Simulation summary

the gas-phase reaction [InMe2F]2 → 2 InMe2F was studied in a collision-limit estimate on CCSD(T)//PBE0-D3(BJ) (remark: not checked against measurements), where its log10 of the upper-bound first-order rate constant (s⁻¹) in the high-pressure limit at 200 °C equals -2.9, its log10 of the upper-bound first-order rate constant (s⁻¹) in the high-pressure limit at 300 °C equals 0.8 and its log10 of the upper-bound first-order rate constant (s⁻¹) in the high-pressure limit at 400 °C equals 3.5.
The reaction H* + H* → H2(g) (recombinative desorption) at neighbouring atoms of two dimers in one row (Si-H and Si-H) on otherwise clean Si(001)-2×1 in which the first atom's dimer partner is one As atom (2.36 nm² cell) was studied in r2SCAN+rVV10 (remark: a bare dimer is flat rather than buckled in some state), where its R(H-H) in the transition-state geometry, new bond equals 0.80 angstrom, its transition-state interatomic distance of the Si–H bond broken in the reaction, smaller of two values equals 2.25 angstrom, its transition-state interatomic distance of the Si–H bond broken in the reaction, larger of two values equals 2.28 angstrom and its lower bound on the imaginary vibrational wavenumber of the transition state equals 228 cm^-1.
Within DD-r2SCAN, the lithium–vacancy complex (LiMg–VMg) in cubic MgO (space group Fm-3m) (in its lowest form at each charge) (remark: the pair may not be bound; the supercell may bias an open shell's anisotropy; not checked against measurements) is found to have a lower bound over defect orientations of the formation energy change per unit tensile biaxial strain in the (001) plane, charge -2, Fermi level at VBM of -91 meV/%, a maximum dE_f/dε over defect orientations for biaxial tensile strain in the (001) plane, q = -2, E_F at the VBM of -66 meV/%, a strain derivative of the defect formation energy for uniaxial stress along [110] (tensile strain positive), charge state -2, E_F at the VBM, minimum over defect orientations of -47 meV/% and a max. dE_f/dε over orientations (uniaxial stress ∥ [110], tensile ε > 0, q = -2, E_F = E_VBM) of -17 meV/%.
Within HSE06 on r2SCAN geometries, an O atom (bonded to 3 In; 3.54 Å from the defect) at an O vacancy (charge +2; the missing O was bonded to 2 In and 1 Ga; nearest metals In at 2.1 Å, In at 2.2 Å, Ga at 2.2 Å, In at 3.2 Å and In at 3.9 Å) in amorphous In-Ga-Zn-O (In:Ga:Zn = 4:1:1) (remark: such values missed their lab check; a learned potential made the glass) is found to have an electric quadrupole coupling constant C_Q of the O-17 nucleus of 4.88 MHz.
Within rev-vdW-DF2, Rh(CO)4(ads) on Rh(111) (remark: a ligand is bound by another atom than usual) is found to have a q_Bader(ads) of -0.49 e, an adsorption-induced work function change at a coverage of one adsorbate per 1.01 nm² of 0.46 eV and a highest harmonic vibrational frequency of the adsorbate of 2041 cm^-1.
Within r2SCAN+rVV10, a shorted capacitor of tetragonal (P4mm) KNbO3 (001) between Pt(001) electrodes (17 cation planes thick, ending in KO, fcc Pt strained to fit the film, abrupt single-domain model, planes counted from the interface that the polarization points away from) (remark: not checked against measurements) is found to have an out-of-plane polar offset Δz(cation–anion) at cation plane 1 of 0.34 angstrom, an out-of-plane polar offset Δz(cation–anion) at cation plane 2 of 0.06 angstrom, an out-of-plane polar offset Δz(cation–anion) at cation plane 3 of 0.09 angstrom, an out-of-plane polar offset Δz(cation–anion) at cation plane 4 of 0.11 angstrom, an out-of-plane polar offset Δz(cation–anion) at cation plane 5 of 0.07 angstrom and an out-of-plane polar offset Δz(cation–anion) at cation plane 6 of 0.11 angstrom.
orthorhombic B4Ti3 (space group Immm) was studied in r2SCAN + Boltzmann transport (remark: this method missed its lab check), where its electrical resistivity due to phonon scattering at 373 K, current along a equals 11.7 μΩ cm, its b-axis phonon-limited resistivity at 373 K equals 23.8 μΩ cm, its phonon-limited electrical resistivity along c at 373 K equals 26.4 μΩ cm and its orientationally averaged phonon-limited resistivity at 373 K equals 18.1 μΩ cm.
the MoS + Cl channel of gas-phase MoSCl dissociation was studied in PBE0-D3(BJ)//ωB97X-D3(BJ) (remark: not checked against measurements), where its bond strength (BDE, 0 K) equals 4.37 eV.
rocksalt-structured GaN with 8.33% of its cation sites taken by Mg and 8.33% by Hf (stress-free, one quasi-random Ga40Mg4Hf4N48 cell) was studied in DFT (r2SCAN) (remark: not checked against measurements), where its unit-cell edge length a equals 4.267 angstrom.
Within scalar-relativistic r2SCAN, an isolated system of one neutral argon atom and one neutral iodine atom (lowest electronic state found, classical scattering by the repulsive part of the potential, Ar striking I at rest, by laboratory energy) (remark: not checked against measurements) is found to have a nuclear stopping cross section per target atom at a projectile energy of 131 eV of 238 eV Å², a nuclear stopping cross section per target atom at a projectile energy of 394 eV of 418 eV Å², a nuclear stopping cross section per target atom at a projectile energy of 1315 eV of 687 eV Å² and a nuclear stopping cross section per target atom at a projectile energy of 3944 eV of 996 eV Å².
gaseous SiCl3(NHtBu) (name: (tert-butylamino)trichlorosilane) was studied in ωB97M-V//ωB97X-D3(BJ), where its Cl(3p) character of the attached electron's orbital at the anion's equilibrium geometry equals 35 %, its Si(3s) character of the attached electron's orbital at the anion's equilibrium geometry equals 27 %, its Si(3p) character of the attached electron's orbital at the anion's equilibrium geometry equals 26 %, its fraction of the relaxed anion's excess-electron orbital outside the occupied free-atom shells equals 4 % and its root-mean-square radius of the excess electron's orbital at the optimized anion geometry equals 2.1 angstrom.
the reaction MoO2Cl2* → MoO2Cl* + Cl* on Si-terminated Mo3Si(110) was studied in harmonic transition-state theory on rev-vdW-DF2 (remark: this method missed its lab check on barriers; it probably has a faster way to split), where its log10 of the forward rate coefficient in s⁻¹ at 200 °C equals 9.6, its log10 of the forward rate coefficient in s⁻¹ at 300 °C equals 10.2, its log10 of the forward rate coefficient in s⁻¹ at 400 °C equals 10.6, its log10 of the backward rate constant in site⁻¹ s⁻¹ at 300 °C and unit coverages equals 8.3 and its log₁₀ of the surface reaction probability per collision from the gas phase at 300 °C equals 0.0.